DFT results

| compound | space group | case | method | remark | result |
|---|---|---|---|---|---|
| kesterite-type CZGS | - | +1% biaxial strain in the (100) plane | PET-OMAD-S+D3(BJ) (machine-learned potential) | - | lowest ω$_{opt}$(Γ) (< 0 if imaginary) 72.25 1/cm |
| MgHg$_{3}$SeTe$_{3}$ | R3m, No. 160 | - | r2SCAN | - | cell volume per atom 33 Å^3/atom |
| MgZn$_{3}$S$_{3}$Se | Amm2, No. 38 | -1% biaxial strain in the (001) plane | LDA | - | calculated bandgap 1.7 eV |
| Mo-Ru-Ni compound Mo$_{2}$RuNi | Pmmm, No. 47 | - | LDA | - | mean density of states in a window of roughly ±0.2 eV centred on E$_{F}$ 0.920 states/eV per atom; mean carrier speed at the Fermi energy 3.635 10⁵ m/s |
| silver yttrium sulfide AgYS$_{2}$ | I4$_{1}$/amd, No. 141 | - | optB88-vdW | - | reciprocal of the direction-averaged inverse hole effective mass 0.509 mₑ |
| full-Heusler Co$_{2}$FeAl | - | +0.75% uniaxial strain along [111] | EAM (force field) | - | cell volume per atom 12 Å^3/atom |
| LuGeTe | P4/nmm | - | LDA | - | calculated bandgap 0.0 eV |
| W-Mo-Ta compound WMo$_{2}$Ta | P4/mmm, No. 123 | - | HSE06 | doubtful: it includes the strain energy of another functional's geometry | enthalpy of formation -0.2 eV/atom |